HSE06 ΔSCF predicts that an O atom (bonded to 3 Al at 1.78 to 1.89 Å; 3.2 Å from the defect's centre; 2.8 Å into the amorphous Al2O3 from the interface at the Si face (0001) of 4H-SiC) at an O vacancy (charge 0; 2.9 Å into the amorphous Al2O3 from the interface at the Si face (0001) of 4H-SiC) in a stack of Al2O3 on 4H-SiC(0001) (remark: atoms' shifts narrowly missed their lab check; one small model of the interface) has a ΔE$_B$(O 1s) relative to the same atom in the defect-free system of 0.24 eV.

r2SCAN gives the Mg-decorated Σ3(110) twist GB in bcc-Mo (replacing Mo, 4.75 solute atoms per nm²) (remark: the solute's site lies off the boundary plane) a shortest Mg–Mo interatomic distance of 2.73 Å, a minimum Mg-Mg distance of 2.73 Å, a Bader charge on the magnesium solute of 1.54 e and a GB expansion along the plane normal, referenced to the clean GB of 0.05 Å.